Computed values

Sr3SiO (space group Pnma, orthorhombic), (0 0 1) surface plane, d_slab = 10.6 Å by AM05 (remark: doubtful: it includes the strain energy of another functional's geometry) => surface energy 0.75 J/m2
Au3Sr (space group R-3m, rhombohedral), (11-20) surface plane, d_slab = 4.7 Å by PET-OMat-S (machine-learned potential) => surface energy 0.61 J/m2
Bi5Se8 (space group F-43m, cubic), (0 0 1) surface plane, d_slab = 11.9 Å by HISS (remark: doubtful: it includes the strain energy of another functional's geometry) => surface energy 0.13 J/m2
GaAu2CaGe (space group P4/nmm, tetragonal), (1 0 0) surface plane, d_slab = 6.4 Å by WC (remark: doubtful: it includes the strain energy of another functional's geometry) => surface energy 0.99 J/m2
Ni3Au2CuSn6 (space group P-31m), (10-10) surface, 12.2 Å film by r²SCAN+rVV10 => surface energy 1.30 J/m2
Tl2Se3 (space group C2/c, monoclinic), (0 1 0) surface plane, d_slab = 9.4 Å by DFT-PBEsol => surface energy 0.22 J/m2
AlZnHf4N2 (space group P-6m2, hexagonal), (11-20) surface plane, d_slab = 4.8 Å by AM05 (remark: doubtful: it includes the strain energy of another functional's geometry) => surface energy 2.27 J/m2
CuSr2 (space group I4/mcm, tetragonal), (1 0 1) surface plane, d_slab = 7.7 Å by DFT-PBEsol => surface energy 0.44 J/m2